DFT results

Task: estimate the DFT (r2SCAN) result for In3GaAs3Sb in Pmm2.
Answer: volume 28.5 Å³/atom